1. La4Ir2Sn3Ge2 [C2/m, monoclinic]: DFT (r2SCAN) mean interband ε2 from 800 to 2500 nm 22